Calculated properties

at 1064 nm, r²SCAN carried to HSE06's gap by Miller's rule run on Ag2ThF6 (space group P-62m), wavelength: 1064 finished: largest phase-matchable effective SHG coefficient at 1064 nm = 0.00 pm/V, phase-matched second-harmonic figure of merit d_eff²/n³ at a fundamental wavelength of 1064 nm = 0.00 pm²/V², orientationally averaged second-order non-linear coefficient d for a 1064 nm pump = 0.34 pm/V, max. d_SHG (all polarizations parallel, λ = 1064 nm) = 0.50 pm/V
at 1064 nm, r²SCAN carried to HSE06's gap by Miller's rule run on KLi2PS4 (space group I-42m), wavelength: 1064 finished: largest phase-matchable effective SHG coefficient at 1064 nm = 0.00 pm/V, phase-matched second-harmonic figure of merit d_eff²/n³ at a fundamental wavelength of 1064 nm = 0.00 pm²/V², orientationally averaged second-order non-linear coefficient d for a 1064 nm pump = 5.50 pm/V, max. d_SHG (all polarizations parallel, λ = 1064 nm) = 7.52 pm/V
at 1064 nm, r²SCAN carried to HSE06's gap by Miller's rule run on GaNHF (space group P3m1), wavelength: 1064 finished: largest phase-matchable effective SHG coefficient at 1064 nm = 0.77 pm/V, phase-matched second-harmonic figure of merit d_eff²/n³ at a fundamental wavelength of 1064 nm = 0.11 pm²/V², orientationally averaged second-order non-linear coefficient d for a 1064 nm pump = 0.59 pm/V, max. d_SHG (all polarizations parallel, λ = 1064 nm) = 0.83 pm/V
at 1064 nm, r²SCAN carried to HSE06's gap by Miller's rule run on Sn(OH)2 (space group Fdd2), wavelength: 1064 finished: largest phase-matchable effective SHG coefficient at 1064 nm = 0.00 pm/V, phase-matched second-harmonic figure of merit d_eff²/n³ at a fundamental wavelength of 1064 nm = 0.00 pm²/V², orientationally averaged second-order non-linear coefficient d for a 1064 nm pump = 5.73 pm/V, max. d_SHG (all polarizations parallel, λ = 1064 nm) = 10.75 pm/V
at 1064 nm, r²SCAN carried to HSE06's gap by Miller's rule run on GaAsO4 (space group I-4), wavelength: 1064 finished: largest phase-matchable effective SHG coefficient at 1064 nm = 0.00 pm/V, phase-matched second-harmonic figure of merit d_eff²/n³ at a fundamental wavelength of 1064 nm = 0.00 pm²/V², orientationally averaged second-order non-linear coefficient d for a 1064 nm pump = 1.20 pm/V, max. d_SHG (all polarizations parallel, λ = 1064 nm) = 1.64 pm/V
at 1064 nm, r²SCAN carried to HSE06's gap by Miller's rule run on r-BN (space group R3m), wavelength: 1064 finished: largest phase-matchable effective SHG coefficient at 1064 nm = 10.93 pm/V, phase-matched second-harmonic figure of merit d_eff²/n³ at a fundamental wavelength of 1064 nm = 14.51 pm²/V², orientationally averaged second-order non-linear coefficient d for a 1064 nm pump = 8.29 pm/V, max. d_SHG (all polarizations parallel, λ = 1064 nm) = 11.97 pm/V
at 1064 nm, r²SCAN carried to HSE06's gap by Miller's rule run on BaPbTi2O6 (space group Amm2), wavelength: 1064 finished: largest phase-matchable effective SHG coefficient at 1064 nm = 10.50 pm/V, phase-matched second-harmonic figure of merit d_eff²/n³ at a fundamental wavelength of 1064 nm = 8.61 pm²/V², orientationally averaged second-order non-linear coefficient d for a 1064 nm pump = 11.28 pm/V, max. d_SHG (all polarizations parallel, λ = 1064 nm) = 18.28 pm/V
at 1064 nm, r²SCAN carried to HSE06's gap by Miller's rule run on Sr2(BH4)I3 (space group P3m1), wavelength: 1064 finished: largest phase-matchable effective SHG coefficient at 1064 nm = 1.28 pm/V, phase-matched second-harmonic figure of merit d_eff²/n³ at a fundamental wavelength of 1064 nm = 0.298 pm²/V², orientationally averaged second-order non-linear coefficient d for a 1064 nm pump = 1.47 pm/V, max. d_SHG (all polarizations parallel, λ = 1064 nm) = 3.03 pm/V
at 1064 nm, r²SCAN carried to HSE06's gap by Miller's rule run on ordered Ga0.5Al0.5N (space group P3m1), wavelength: 1064 finished: largest phase-matchable effective SHG coefficient at 1064 nm = 0.00 pm/V, phase-matched second-harmonic figure of merit d_eff²/n³ at a fundamental wavelength of 1064 nm = 0.00 pm²/V², orientationally averaged second-order non-linear coefficient d for a 1064 nm pump = 0.99 pm/V, max. d_SHG (all polarizations parallel, λ = 1064 nm) = 1.44 pm/V
at 1064 nm, r²SCAN carried to HSE06's gap by Miller's rule run on CaPbTi2O6 (space group R3), wavelength: 1064 finished: largest phase-matchable effective SHG coefficient at 1064 nm = 6.07 pm/V, phase-matched second-harmonic figure of merit d_eff²/n³ at a fundamental wavelength of 1064 nm = 2.70 pm²/V², orientationally averaged second-order non-linear coefficient d for a 1064 nm pump = 11.43 pm/V, max. d_SHG (all polarizations parallel, λ = 1064 nm) = 20.46 pm/V
at 1064 nm, r²SCAN carried to HSE06's gap by Miller's rule run on Rb2ZnTiO4 (space group Cmc21), wavelength: 1064 finished: largest phase-matchable effective SHG coefficient at 1064 nm = 2.34 pm/V, phase-matched second-harmonic figure of merit d_eff²/n³ at a fundamental wavelength of 1064 nm = 1.14 pm²/V², orientationally averaged second-order non-linear coefficient d for a 1064 nm pump = 1.93 pm/V, max. d_SHG (all polarizations parallel, λ = 1064 nm) = 3.34 pm/V
at 1064 nm, r²SCAN carried to HSE06's gap by Miller's rule run on RbK2(SeO3)F (space group Cm), wavelength: 1064 finished: largest phase-matchable effective SHG coefficient at 1064 nm = 0.21 pm/V, phase-matched second-harmonic figure of merit d_eff²/n³ at a fundamental wavelength of 1064 nm = 0.012 pm²/V², orientationally averaged second-order non-linear coefficient d for a 1064 nm pump = 0.24 pm/V, max. d_SHG (all polarizations parallel, λ = 1064 nm) = 0.43 pm/V
at 1064 nm, r²SCAN carried to HSE06's gap by Miller's rule run on Rb2K(TeO3)F (space group Cm), wavelength: 1064 finished: largest phase-matchable effective SHG coefficient at 1064 nm = 0.77 pm/V, phase-matched second-harmonic figure of merit d_eff²/n³ at a fundamental wavelength of 1064 nm = 0.149 pm²/V², orientationally averaged second-order non-linear coefficient d for a 1064 nm pump = 0.64 pm/V, max. d_SHG (all polarizations parallel, λ = 1064 nm) = 0.97 pm/V
at 1064 nm, r²SCAN carried to HSE06's gap by Miller's rule run on GaSbO4 (space group P21212), wavelength: 1064 finished: largest phase-matchable effective SHG coefficient at 1064 nm = 0.38 pm/V, phase-matched second-harmonic figure of merit d_eff²/n³ at a fundamental wavelength of 1064 nm = 0.018 pm²/V², orientationally averaged second-order non-linear coefficient d for a 1064 nm pump = 0.94 pm/V, max. d_SHG (all polarizations parallel, λ = 1064 nm) = 1.29 pm/V
at 1064 nm, r²SCAN carried to HSE06's gap by Miller's rule run on HgV2TeO8 (space group P-4), wavelength: 1064 finished: largest phase-matchable effective SHG coefficient at 1064 nm = 3.09 pm/V, phase-matched second-harmonic figure of merit d_eff²/n³ at a fundamental wavelength of 1064 nm = 1.48 pm²/V², orientationally averaged second-order non-linear coefficient d for a 1064 nm pump = 3.52 pm/V, max. d_SHG (all polarizations parallel, λ = 1064 nm) = 4.81 pm/V